Calculated properties

## rutile SnO2 [P42/mnm], (001) surface, 6.4 Å film
PBE+D3 results
electron affinity: 6.25 eV
experiment: SnO2 (P42/mnm): electron affinity = 4.8 eV

## AlN (aluminum nitride), (11-20) surface plane, 9.3 Å film
PBEsol results
electron affinity: 2.92 eV
experiment: AlN (wurtzite, P63mc): electron affinity = 1.9 eV (298 K)

## GeTe (germanium telluride) [Ibam], two-dimensional crystal, 1 layer
LDA results
electron affinity: 4.84 eV
experiment: GeTe (R3m): electron affinity = 4.2 eV (2e+20 carriers per cm³, from Al-Al2O3-GeTe junction, tunnelling)

## Br4 Cd1 Hg1 [C2/m], two-dimensional crystal, 2 layers
PBEsol+D3(BJ) results
electron affinity: 5.10 eV

## Al2SeS [R3m], sheet, 2 layers
PBE+D3(BJ) results
remark: doubtful
electron affinity: 4.03 eV

## vacancy-ordered double perovskite cesium hexachlorostannate (111), 17.9 Å film
PBE+D3 results
electron affinity: 4.24 eV

## GaAlP2 [R3m], (11-20) surface, 7.7 Å film
PW91 results
electron affinity: 4.32 eV

## MgCdSe2 [R3m], (11-20) surface, 6.4 Å film
HSE06 results
electron affinity: 3.47 eV

## Al2 N1 P1 (11-20) [P3m1], 5.2 Å film
HSE06+D3(BJ) results
electron affinity: 3.57 eV

## A-type Y2O3 [P-3m1], (11-20) surface, 3.6 Å film
HSE06@PBE results
electron affinity: 1.51 eV
experiment: Y2O3 (Ia-3): electron affinity = 1.84 eV

## Pb2 S1 Se1 (11-20) [P3m1], 10.1 Å film
SCAN results
electron affinity: 2.90 eV

## S2 Sb2 Sn1 Te2 [R3m], two-dimensional crystal, 2 layers
LDA results
remark: doubtful
electron affinity: 5.16 eV

## In2 Se1 Te1 [R3m], two-dimensional crystal, 1 layer
PBE+D3(BJ) results
remark: doubtful
electron affinity: 4.14 eV

## CaC<sub>2</sub> (calcium carbide) [I4/mmm], (001) surface plane, 6.3 Å film
LDA results
electron affinity: 3.98 eV

## SrCaCu2Sb2 [P-3m1], (11-20) surface, 9.0 Å film
PBEsol results
electron affinity: 3.02 eV

## Br1 Sb1 Sr1 (100) [Fdd2], 4.9 Å film
PBE0@PBE results
remark: doubtful: the cells may differ in a second way, such as a distortion that only some of them made, so their differences needn't come from the stated change
electron affinity: 3.18 eV

## LaNbO4 [I41/a], (001) surface, 11.7 Å film
rev-vdW-DF2 results
electron affinity: 3.09 eV

## alpha-quartz silica (0001) [P3<sub>1</sub>21], 5.5 Å film
PBE results
electron affinity: 4.27 eV
experiment: SiO2 (phase not stated): electron affinity = 0.9 eV

## SC16 aluminum arsenide (001), 3.5 Å film
LDA results
electron affinity: 3.97 eV
experiment: AlAs (F-43m): electron affinity = 3.5 eV (300 K)

## GaAs (gallium arsenide), (110) surface plane, 18.3 Å film
r2SCAN results
electron affinity: 4.16 eV
experiment: electron affinity = 4.07 eV (single crystal, (110) face, photoelectric threshold minus gap)

## In1 N2 Sc1 (010) [Pmmn], 4.6 Å film
PBE results
electron affinity: 2.97 eV

## Bi1 Sb1 Sn1 Te4 [R3m], two-dimensional crystal, 1 layer
LDA results
electron affinity: 4.55 eV

## Cd3 Se1 Te2 (010) [Imm2], 20.2 Å film
PBEsol results
electron affinity: 4.41 eV

## HfZrO4 [Pmmn], (010) surface, 3.5 Å film
LDA results
electron affinity: 2.77 eV